Formula; Space group; Case; Method; Remark; Result
BaFe₂S₄; I4/m; -1.5% strain along the [001] axis, no transverse cell relaxation; LAK; doubtful: the average over energy may be far from the value at the Fermi level itself, and can even change the other way; DOS within ~0.2 eV of E_F 0.682 states/eV per atom
Ta₂GeC; P3m1; -; r2SCAN+SOC; -; formation enthalpy 0.14 eV atom⁻¹
Pt₃NiSe₄; R3m; in the Pt₃NiTe₄ lattice; rev-vdW-DF2; -; "average nearest-neighbor distance ⟨d_NN⟩ 2.497 Å; average distance from the Se site to its 3 nearest neighbors 2.497 Å"
ScInN₂; R3̄m; -; DFT (PBEsol); -; compression modulus 193 GPa
PbTa2O6; Pnma; +1.6% uniaxial strain along [001]; DFT (PBEsol); -; calculated energy band gap 2.64 eV
Li₃Zn; Fm3̄m; -; DFT (LDA); -; "DOS within ~0.2 eV of E_F 0.433 states/eV per atom; average v_F 7.597 10⁵ m/s; Voigt–Reuss–Hill shear modulus 12.09 GPa; VRH Young's modulus 32.10 GPa; elastic stiffness c11 35.04 GPa; elastic stiffness c12 29.01 GPa"
GeZrO₄; P4̄m2; -; DFT (PBE); -; formation enthalpy -2.29 eV atom⁻¹
Sr₂TiHfO₆; P4/mmm; -; DFT (PBE); doubtful; electron band mass 0.67 m_e